formula & system & method & remark & ΔE$_{vac}$ relative to the adsorbate-free surface [eV] \\
\hline
(10-10) surface of AlN with one OH group bound to each outermost aluminum atom and one hydrogen atom to each outermost nitrogen atom & intact adsorbed HfCl4, adsorption density 1.08 nm⁻² & r2SCAN on r2SCAN+rVV10 geometries & the surface is metastable, as it has a lower form & 1.58 \\
α-cristobalite SiO$_2$(101) surface with 4.9 single silanol groups per nm² & adsorbed product of the step O-SiH(NMe2)2* → O-SiH(NMeCH2)* + HNMe2 (earlier: SiH(NMe2)3 binds at O-H and loses NMe2 as HNMe2), adsorption density 0.61 nm⁻² & r2SCAN on r2SCAN+rVV10 geometries & the product may have lower forms & -0.42 \\
bare MgO(100) & intact adsorbed SiMe3(NMe2), coverage 0.71 per nm² & r2SCAN on r2SCAN+rVV10 geometries & - & -0.43 \\
bare Si(100), with buckled dimers (p(2×2)) & adsorbed product of the step HfCp(NMe2)3 → Hf(C5H5)(NMe2)2* + NMe2*, coverage 0.85 per nm² & r2SCAN on r2SCAN+rVV10 geometries & the product may have lower forms & -1.64 \\
bare amorphous InGaZnO4 & reacted hexafluoroacetylacetone (enol) (split into C5HF6O2 (on In and Zn) and H (on O)), coverage 0.86 per nm² & r2SCAN on r2SCAN+rVV10 geometries & one small patch, and a learned potential made the glass; other products may be lower & -0.44 \\
hydroxylated (-111) surface of monoclinic HfO$_2$ with 2.3 terminal and 2.3 bridging OH groups per nm² & adsorbed product of the step O-H* + O-HfBr3* → (O)2HfBr2* + HBr (earlier: HfBr4 binds at O-H and loses Br as HBr), adsorption density 0.76 nm⁻² & r2SCAN on r2SCAN+rVV10 geometries & the product may have lower forms & 0.88 \\
bare α-Al2O3(0001) & reacted SiHMe3 (split into C2H7Si (on Al and O) and CH3 (on Al)), coverage 0.73 per nm² & r2SCAN on r2SCAN+rVV10 geometries & other products may be lower & -0.10 \\
hydroxyl-covered wurtzite-type ZnO(0001) bearing 5.6 bridge-bonded OH groups per square nanometer & adsorbed product of the step O-ZnEt* + O3 → O-Zn(OOOEt)* (earlier: ZnEt2 binds at O-H and loses Et as C2H6), adsorption density 0.92 nm⁻² & r2SCAN on r2SCAN+rVV10 geometries & the slab has an unscreened polarization field; the product may have lower forms & 1.55 \\
NH$_2$- and NH-covered beta-phase Si$_3$N$_4$(0001) (6.0 and 6.0 per nm², respectively) & reacted acetylacetone (enol) (split into C5H7O2 (with no bond to the surface) and H (on N)), adsorption density 0.67 nm⁻² & r2SCAN on r2SCAN+rVV10 geometries & other products may be lower & 0.52 \\
hydroxyl-covered monoclinic ZrO$_2$(-111) with a bridging OH density of 4.5 × 10¹⁴ cm⁻² & intact adsorbed HCOOH, adsorption density 0.75 nm⁻² & r2SCAN on r2SCAN+rVV10 geometries & at best metastable, as a reacted form is lower; a bond of the surface opens & 0.20 \\
OH/4H-SiC(0001) (1 OH on every top-layer Si) & intact adsorbed AlEt3, adsorption density 1.02 nm⁻² & r2SCAN on r2SCAN+rVV10 geometries & an idealized termination & 0.68 \\
hydroxylated anatase TiO$_2$(001) surface (4.7 terminal OH/nm²) & intact adsorbed EtSH, adsorption density 0.78 nm⁻² & r2SCAN on r2SCAN+rVV10 geometries & the real surface's full reconstruction is left out & -0.48 \\